Simulation summary

We ran HSE06 (partly with r²SCAN force constants) + T-matrix and Boltzmann transport on Mo on C's site in 4H-SiC (space group P63mc) (4H polytype, hexagonal (h) C site, neutral, Mo relaxed off the site, like an interstitial beside a vacancy, averaged over directions) (remark: the same calculation in r2SCAN missed its lab check; from a small supercell, whose images affect the defect strongly) and found that its phononic thermal conductivity at 300 K with 1 × 10¹⁷ defects per cubic centimeter is 467 W/mK, its lattice thermal conductivity κL (300 K, 1e18 defects/cm³) is 436 W/mK, its lattice thermal conductivity at 300 K for a defect concentration of 1 × 10¹⁹ cm⁻³ is 310 W/mK and its lattice thermal conductivity at 300 K for a defect concentration of 1 × 10²⁰ cm⁻³ is 145 W/mK.